DFT results

formula & space group & case & method & remark & result \\
\hline
(11-20) KNaGe7 surface & P3m1, #156 & film 9.4 angstroms in thickness & DFT (LDA) & doubtful: it includes the strain energy of another functional's geometry & surface energy σ 0.6 J/m² \\
germanium(IV) nitride & I-43d, #220 & neutral v_Ge center, 28-site supercell, μ_Ge at the Ge-rich limit & MACE-MPA-0+D3(BJ) (machine-learned potential) & - & E_f 8.2 eV \\